PET-MAD-S 1.6 (machine-learned potential) gives Si4 Sn1 in I4̄m2 (biaxially strained by -2% in the (001) plane) a volume of 22 Å^3/atom.
GGA-PBEsol gives I1 K1 Ni1 O6 in P312 (+2.4% axial strain in the [0001] direction) a volume of 15 Å^3/atom.